Calculations on a neutral B atom on Al's site in H-covered AlN(000-1) (H on three top atoms in four, 1.00 nm² cell) with RPBE//r2SCAN+rVV10 (remark: r2SCAN+rVV10 missed its lab check) yield an E(layer 2) − E(layer 6) of -0.86 eV and an E_seg, 6th → 4th layer (negative if favorable) of -0.06 eV.